Simulation summary

reaction Al(N(CH3)2)(dmap)* → Al(N(CH3)2)* + dmap* on Al/Cu-terminated η2-CuAl(001) (axes b < c < a), dmap: 1-dimethylamino-2-propoxide
functional: harmonic transition-state theory on RPBE//rev-vdW-DF2
log10 of the forward rate constant in s⁻¹ (200 °C): -1.5
log10 of the forward rate constant in s⁻¹ (300 °C): 1.3
log10 of the forward rate constant in s⁻¹ (400 °C): 3.3
log10 of the backward rate constant in s⁻¹ (300 °C, per site at unit coverages): 4.4